Simulation summary

| compound | space group | system | method | remark | result |
|---|---|---|---|---|---|
| MnCo₂Ge | Fm3̄m | Ag_Mn center, 1 in 8 | DFT-r2SCAN | doubtful: the cells may be in different spin or electronic states, so their differences needn't come from the stated change | density of states N(E) averaged over approximately EF ± 0.4 eV 0.381 states/eV per atom; electron spin polarization in an energy window around EF 29.04 %; total magnetization of the cell 40 Bohr magnetons; maximum local spin moment 3.350 Bohr magnetons |
| Zr2VSi2 | P4/mbm | (100) surface, 13.3 Å film | PBEsol+DMFT | - | largest lasting magnetic moment of any d shell in the paramagnetic regime 2.241 Bohr magnetons; maximum equal-time d-shell moment 2.772 Bohr magnetons |
| Nb₄W₃C₃N₄ | P3m1 | - | r2SCAN+rVV10 | - | enthalpy of formation -0.77 eV per atom |
| Cs₂MnF₅ | P4/mmm | - | PBEsol+U | not the ground state | maximum local spin moment 3.727 Bohr magnetons |
| Ti3Co2Al3 | P-62m | neutral Ti-on-Al antisite, 24-atom cell, from the pure elements | vdW-DF2 | doubtful: it includes the strain energy of another functional's geometry | E_form 1.48 eV |
| Ag₂Al (100) surface | C2/m | 19.8 Å film | DFT-HSE06 | doubtful: it includes the strain energy of another functional's geometry | specific surface energy 1.00 J m-2 |
| L12 Fe₃Ge (111) surface | - | 8.3 Å film | r2SCAN+rVV10 | - | density of states N(E) averaged over approximately EF ± 0.2 eV 0.688 states/eV per atom; electron spin polarization in an energy window around EF -31.28 %; maximum local spin moment 2.696 Bohr magnetons |
| CrMo₂CN₂ (112̄0) surface | P6̄m2 | 4.2 Å film | DFT-PBEsol | - | density of states N(E) averaged over approximately EF ± 0.2 eV 0.690 states/eV per atom |
| La₄PdZn (101) surface | P4/mcc | 7.0 Å film | DFT-r2SCAN | - | density of states N(E) averaged over approximately EF ± 0.2 eV 1.198 states/eV per atom |
| Gd₃Au₃Bi₄ | I4̄3d | - | DFT-HSE06 | - | theoretical max. energy gap near EF 0.586 eV; theoretical highest occupied to lowest unoccupied eigenvalue gap 0.586 eV; maximum local spin moment 7.088 Bohr magnetons |
| La₂Au₄GaGe₃ | C222 | Sn_Ge center (4-fold site), 1 in 9 | DFT-HSE06 | - | density of states N(E) averaged over approximately EF ± 0.4 eV 0.292 states/eV per atom |
| YRh₄Ga₂Al | R3̄m | neutral V_Rh center (14-fold site), 32-atom cell, from the pure elements | DFT-HSE06 | doubtful: it includes the strain energy of another functional's geometry | E_form 2.70 eV |